DFT results

Hf6ON in R-3 by DFT-r2SCAN => plasma energy 2.61 eV, root-mean-square Fermi velocity 3.58 ×10⁵ m/s, ρλ 26.5 ×10⁻¹⁶ Ω m², smallest principal plasma frequency 2.27 eV, maximum plasma energy ħω_p 3.18 eV, best-axis ρλ 19.1 ×10⁻¹⁶ Ω m²
Bi5Al3Cl12 in R-3c by r2SCAN+rVV10 => conduction-band density-of-states effective mass 8.1 m_e, effective density of states in the conduction band at 300 K 5.8e+20 cm⁻³, ΔE to next CB 0.00 eV, effective hole mass 7.3 m_e, hole DOS effective mass 9.4 m_e, effective density of states for holes at T = 300 K 7.2e+20 cm⁻³
Ti$_4$Rh$_5$In in P4/mmm by DFT-r2SCAN => spectral position of the reflectivity minimum 610 nm, dip reflectance 46 %
CeCoSnH$_2$ in P6$_3$/mmc by DFT-HSE06 => size of the largest magnetic moment inside any cobalt atomic sphere 1.17 μ_B, size of the largest magnetic moment inside any cerium atomic sphere 0.93 μ_B
TlBiMnF$_6$ in P$\bar{3}$1c by r2SCAN+U shifted to the HSE06 gap => ordinary index n$_o$ at 589 nm (E ⊥ c) 1.68, refractive index for 589 nm light polarised parallel to the c-axis 1.64
CuVO$_4$ in Imma by r2SCAN+rVV10 => principal component of the electric field gradient at the copper site -21.5 ×10²¹ V/m², EFG asymmetry parameter η at the Cu site 0.19, abs(C$_Q$) for Cu 115 MHz, Cu NQR frequency ν$_{NQR}$ (highest line) 57.6 MHz, principal component of the electric field gradient at the vanadium site -5.70 ×10²¹ V/m², EFG asymmetry parameter η at the V site 0.20
Ba3Ni in Cmmm by r2SCAN+rVV10 => V/N 48 A^3/atom
Y$_5$Ru$_2$Sb in I4/mcm by DFT-r2SCAN => L* value 77, CIELAB a* (+ red, − green) 2, b* coordinate in CIELAB colour space 3, CIE 1976 a,b chroma 3